{"formula": "bare (100) face of TiN", "case": "surface N atom (bonded to 5 Ti, and to Al of the adsorbate; 0.1 Å above the adsorbate-free surface's top heavy atom) beside intact adsorbed AlEt3, 0.86 nm⁻² coverage", "xc": "PBEsol ΔSCF on r²SCAN+rVV10 geometries", "remark": "its lab check passed, but had no case like this", "N 1s core-level binding energy relative to E_F (calibrated against one experimental peak) [eV]": 397.35, "nitrogen 1s core-electron binding energy shift (ΔCEBE) from the same level in the substrate [eV]": -0.08}
{"formula": "(101) surface of α-cristobalite SiO2 with a single-silanol density of 4.9 nm⁻²", "case": "N atom (in C4H13N2Si; bonded to 2 C and Si) of the adsorbed product of the step O-H* + SiH(NMe2)3 → O-SiH(NMe2)2* + HNMe2, 0.61 nm⁻² coverage", "xc": "r²SCAN ΔSCF on r²SCAN+rVV10 geometries", "remark": "its lab check passed, but had no case like this; the product may have lower forms", "N 1s core-level binding energy (CLBE, from the surface's pre-adsorption vacuum level, aligned to one measured peak) [eV]": 404.25}
{"formula": "amorphous HfO2 and amorphous SiO2 between TiN(001) electrodes with 1.7 more O per nm²", "case": "N atom (bonded to 6 Ti at 2.00 to 2.21 Å; bonded to the added Ti; in the electrode's outer plane against the amorphous HfO2) at Ti on Hf's site (2.1 Å into the amorphous HfO2 from the electrode's outer plane) in a stack", "xc": "r²SCAN ΔSCF", "remark": "atoms' shifts narrowly missed their lab check; one small model of the interface; includes a wider rearrangement of the stack", "N 1s core-level binding energy referenced to E_F and calibrated against one experimental peak [eV]": 397.34, "N 1s core-level shift (CLS) referenced to the mean binding energy within the electrode in the absence of the defect [eV]": 0.16}
{"formula": "hydroxylated monoclinic HfO2(001), with 7.6 bridging OH per nm²", "case": "N atom (in C6H17HfN2O; bonded to 2 C and Hf; one of 2 alike) of the adsorbed product of the step O-Hf(NEtMe)3* + H2O → O-Hf(NEtMe)2(OH)* + HNEtMe (earlier: Hf(NEtMe)4 binds at O-H and loses NEtMe as HNEtMe), coverage 0.95 per nm²", "xc": "PBEsol ΔSCF on r²SCAN+rVV10 geometries", "remark": "its lab check passed, but had no case like this; the product may have lower forms", "N 1s core-level binding energy (CLBE, from the surface's pre-adsorption vacuum level, aligned to one measured peak) [eV]": 402.42}
{"formula": "TaN(001)/a-SiO2/TaN(001) stack with 4.0 extra O atoms per nm²", "case": "N atom (bonded to 6 Ta at 2.20 to 2.25 Å; 4.4 Å into the electrode from the electrode's outer plane) in a stack", "xc": "LAK ΔSCF on r²SCAN geometries", "remark": "atoms' shifts narrowly missed their lab check; one small model of the interface", "N 1s core-level binding energy referenced to E_F and calibrated against one experimental peak [eV]": 398.01, "relative N 1s binding energy (mean line inside the electrode set to zero) [eV]": 0.02}
{"formula": "amorphous Si3N4 with 4.3 NH2 and 4.3 NH per nm²", "case": "N atom (bonded to H and 2 C, and to Si of the surface; donating an H bond to N) of intact adsorbed HNMe2, coverage 0.86 per nm²", "xc": "r²SCAN ΔSCF on r²SCAN+rVV10 geometries", "remark": "its lab check passed, but had no case like this; one small patch, and a learned potential made the glass; the surface is metastable, as it has a lower form", "N 1s core-level binding energy (CLBE, from the surface's pre-adsorption vacuum level, aligned to one measured peak) [eV]": 404.08, "nitrogen 1s core-electron binding energy shift (ΔCEBE) from the same level in the substrate [eV]": 3.06, "initial-state component of the N 1s binding energy shift with respect to the substrate line [eV]": 2.46, "final-state component of the N 1s CLS (referenced to the substrate line) [eV]": 0.60}
{"formula": "am-InGaZnO4 with a surface OH concentration of 6.9 per nm²", "case": "N atom (bonded to 2 C and Hf, and to Ga of the surface) of intact adsorbed HfCp(NMe2)3, 0.86 nm⁻² coverage", "xc": "HSE06 ΔSCF on r²SCAN+rVV10 geometries", "remark": "its lab check passed, but had no case like this; one small patch, and a learned potential made the glass; the surface is metastable, as it has a lower form", "N 1s core-level binding energy (CLBE, from the surface's pre-adsorption vacuum level, aligned to one measured peak) [eV]": 403.37}
{"formula": "Mo(110), with half a layer of O in threefold hollows (2×1)", "case": "N atom (bonded to 2 C and Zr; one of 2 alike) of intact adsorbed Zr(NMe2)4, coverage 0.89 per nm²", "xc": "PBEsol ΔSCF on r²SCAN+rVV10 geometries", "remark": "its lab check passed, but had no case like this; partly dissociated, with a bond stretched by over 18%; the hole is probably overscreened in this small cell", "N 1s core-level binding energy relative to E_F (calibrated against one experimental peak) [eV]": 398.15}
{"formula": "bare α-Al2O3 (0001) substrate", "case": "N atom (bonded to H, N and C; donating an H bond to O) of intact adsorbed benzotriazole, 0.73 nm⁻² coverage", "xc": "HSE06 ΔSCF on r²SCAN+rVV10 geometries", "remark": "its lab check passed, but had no case like this", "N 1s core-level binding energy (CLBE, from the surface's pre-adsorption vacuum level, aligned to one measured peak) [eV]": 405.95}
{"formula": "bare Ir(111)", "case": "N atom (bonded to 2 H and N, and to Ir of the surface; one of 2 alike) of intact adsorbed N2H4, coverage 0.98 per nm²", "xc": "PBEsol ΔSCF on r²SCAN+rVV10 geometries", "N 1s core-level binding energy relative to E_F (calibrated against one experimental peak) [eV]": 401.27}
{"formula": "gaseous bis(tert-butylimido)bis(dimethylamido)tungsten (W(NtBu)2(NMe2)2)", "case": "N atom (bonded to C and W; one of 2 alike), in the isolated-molecule limit", "xc": "RPBE ΔSCF on r²SCAN+rVV10 geometries", "remark": "its lab check passed, but lacked some of these elements", "N 1s BE (vs. E_vac, one-point calibration to experiment) [eV]": 401.97, "nitrogen 1s core-electron binding energy shift (ΔCEBE) from N bonded to 3 H in gaseous NH3 [eV]": -3.55}
{"formula": "gaseous trisilylamine (SiH3(NSi2H6))", "case": "N atom (bonded to 3 Si), isolated molecule", "xc": "r²SCAN ΔSCF on r²SCAN+rVV10 geometries", "N 1s BE (vs. E_vac, one-point calibration to experiment) [eV]": 403.87, "nitrogen 1s core-electron binding energy shift (ΔCEBE) from N bonded to 3 H in gaseous NH3 [eV]": -1.65, "N 1s initial-state shift vs. N bound to 3 H in NH3(g) [eV]": 0.22, "screening contribution to the N 1s binding energy shift with respect to N bound to 3 H atoms in gaseous NH3 [eV]": -1.87}